crystal & system & functional & remark & interlayer slip barrier per unit interface area [meV/Å²] & single-layer 2D elastic constant C11 [N/m] & single-layer 2D elastic constant C12 [N/m] \\
\hline
GaSe-type Ga2SSe bilayer (upper layer S-Ga-Ga-Se, lower layer Se-Ga-Ga-S, from the bottom) sliding from AbbA BccB to AbbA CaaC stacking & atomic planes listed from the bottom, A/B/C for anions and a/b/c for cations & r²SCAN+rVV10 & not checked against measurements & 1.311 & 88.6 & 21.9 \\